According to r2SCAN+rVV10, the (101) surface of Y2GaS (Cmcm) has a work function of 3.29 eV.
According to r2SCAN+rVV10, CaBeSn2As4 (I-4) has a Debye mean of the sound speeds of 2.00 km/s, a highest sound speed in any direction of 4.20 km/s, a lowest sound speed in any direction of 1.41 km/s, an acoustic impedance of a polycrystal of 18.5 MRayl and a least lattice thermal conductivity at 300 K by Cahill's model of 0.45 W/(m K).